r²SCAN+SOC run on K5CoPoO2 (P4/mmm, No. 123) finished: local orbital moment on Co for spin quantisation along the c axis = 0.014 μ_B
r²SCAN+SOC run on intermetallic BaCoSn (P4/nmm, No. 129) finished: orbital magnetic moment of barium with spins along [0 0.72 1] = -0.004 μ_B, orbital magnetic moment of cobalt with spins along [0 0.72 1] = 0.092 μ_B, orbital magnetic moment of barium with spins along the a axis = -0.001 μ_B
r²SCAN+SOC run on intermetallic Sc4HfCo5 (P4/mmm, No. 123) finished: local orbital moment on Hf for spin quantisation along the c axis = -0.032 μ_B, orbital magnetic moment of hafnium with spins along the a axis = -0.022 μ_B
r²SCAN+SOC run on iron vanadium silicide Fe2VSi (Fm-3m, No. 225) finished: local orbital moment on Fe for spin quantisation along the c axis = 0.024 μ_B, orbital magnetic moment of iron with spins along the a axis = 0.022 μ_B
r²SCAN+SOC run on intermetallic Sc2Co3Ru (P6_3/mmc, No. 194) finished: local orbital moment on Sc for spin quantisation along the c axis = -0.011 μ_B, local orbital moment on Ru for spin quantisation along the c axis = 0.052 μ_B, orbital magnetic moment of scandium with spins along the a axis = -0.012 μ_B
r²SCAN+SOC run on intermetallic V6Mo5Fe (Immm, No. 71) finished: local orbital moment on Fe for spin quantisation along the c axis = 0.052 μ_B, Fe orbital moment for magnetization along the b axis = 0.053 μ_B
r²SCAN+SOC run on intermetallic Co3Rh2 (C2/m, No. 12) finished: orbital magnetic moment of rhodium with spins along [1 0 0.11] = 0.060 μ_B, orbital magnetic moment of rhodium with spins along [0.46 0 1] = 0.065 μ_B
r²SCAN+SOC run on calcium silver chromium chloride CaAgCrCl6 (P-31c, No. 163) finished: local orbital moment on Cr for spin quantisation along the c axis = -0.019 μ_B, μ_orb of Cr (spins ∥ [1 −1 0]) = -0.018 μ_B
r²SCAN+SOC run on cesium yttrium manganese sulfide CsYMnS3 (Cmcm, No. 63) finished: orbital magnetic moment of manganese with spins along [0.10 1 0] = 0.008 μ_B, local orbital moment on Mn for spin quantisation along the c axis = 0.005 μ_B
r²SCAN+SOC run on intermetallic Ni2RuRh (Cm, No. 8) finished: orbital magnetic moment of ruthenium with spins along [−0.57 0 1] = 0.002 μ_B, orbital magnetic moment of rhodium with spins along [−0.57 0 1] = 0.003 μ_B, orbital magnetic moment of ruthenium with spins along [0.48 0 1] = 0.004 μ_B, orbital magnetic moment of rhodium with spins along [0.48 0 1] = 0.004 μ_B
r²SCAN+SOC run on intermetallic FeNi4Pt3 (C2/m, No. 12) finished: orbital magnetic moment of iron with spins along [−0.69 0 1] = 0.059 μ_B, orbital magnetic moment of iron with spins along [0.13 0 1] = 0.064 μ_B
r²SCAN+SOC run on Ni2RhPd (P4/mmm) finished: local orbital moment on Rh for spin quantisation along the c axis = 0.069 μ_B, local orbital moment on Pd for spin quantisation along the c axis = 0.034 μ_B, orbital magnetic moment of rhodium with spins along the a axis = 0.072 μ_B, orbital magnetic moment of palladium with spins along the a axis = 0.030 μ_B
r²SCAN+SOC run on lithium barium manganese oxide LiBaMnO3 (Cmcm, No. 63) finished: orbital magnetic moment of manganese with spins along the a axis = -0.001 μ_B
r²SCAN+SOC run on magnesium manganese ruthenium carbide MgMnRu2C (P4/mmm, No. 123) finished: orbital magnetic moment of ruthenium with spins along the a axis = 0.046 μ_B, orbital magnetic moment of carbon with spins along the a axis = -0.004 μ_B, local orbital moment on Mn for spin quantisation along the c axis = 0.027 μ_B, local orbital moment on Ru for spin quantisation along the c axis = 0.022 μ_B, local orbital moment on C for spin quantisation along the c axis = 0.000 μ_B
r²SCAN+SOC run on intermetallic Zr3Fe8Al (P3m1, No. 156) finished: local orbital moment on Al for spin quantisation along the c axis = -0.003 μ_B, orbital magnetic moment of aluminum with spins along the a axis = -0.003 μ_B
r²SCAN+SOC run on intermetallic Co2RhPt9 (P4/mmm, No. 123) finished: local orbital moment on Co for spin quantisation along the c axis = 0.042 μ_B, orbital magnetic moment of cobalt with spins along the a axis = 0.053 μ_B